Calculated properties

Crystal & Space group & Case & Method & Remark & Result \\
\hline
ordered Ga0.25Al0.75N & Pmn21, #31 & (100) surface, terminated by Al2N2 over GaAlN2, from the bulk band edges & r2SCAN & - & ionization energy 6.16 eV \\
zinc-blende ZnS & - & H-Cl pair (H_i–Cl_S) & HSE06 & Cl_S–H_i(+2) is lower with its parts further apart & binding energy (positive if they attract) (Fermi level at the valence band's top) -0.45 eV \\
ordered Hf0.75Zr0.25O2 & P-1, #2 & (11-2) surface, terminated by 2 O over 2 O and 2 O, from the bulk band edges & HSE06 & - & electron affinity 2.38 eV \\
beta1-Cu3Al & - & (111) surface, terminated by Cu over Al & r2SCAN & - & work function 4.15 eV \\